Q: What does LAK on r²SCAN geometries give for a Ga atom (bonded to 4 O; 2.59 Å from the defect) at interstitial H (charge +1; as a hydroxyl; nearest metals Ga at 2.3 Å, In at 2.6 Å, Ga at 2.6 Å, Zn at 2.7 Å and Ga at 2.9 Å) in amorphous InGaZnO$_{4}$ (remark: such values missed their lab check; a learned potential made the glass)?
A: The gallium-71 quadrupolar coupling C_Q is 20.3 MHz.